With r2SCAN, we obtain for a Zn atom (bonded to 4 O; 3.70 Å from the defect) at an O vacancy (charge +2; the missing O was bonded to 1 Ga and 2 Zn; nearest metals Zn at 2.2 Å, Ga at 2.7 Å, Zn at 2.8 Å, Zn at 3.0 Å and Ga at 3.5 Å) in amorphous InGaZnO4 generated with a cooling rate of 3 K/ps (remark: such values missed their lab check; a learned potential made the glass; includes a lasting rearrangement of the glass) a ⁶⁷Zn quadrupolar coupling constant C_Q of 29.9 MHz and an EFG asymmetry parameter η of 0.47.